DFT results

At the rev-vdW-DF2 level, a bilayer of BiTeBr (Te-Bi-Br from the bottom) in AbC AbC stacking (stacking listed bottom to top, anions in uppercase) (remark: not checked against measurements) shows an electrostatic potential step (vacuum above minus below) of -1561.9 mV, an interlayer shear mode of rigid layers of 13.3 cm-1 and an interlayer breathing mode of rigid layers of 21.7 cm-1.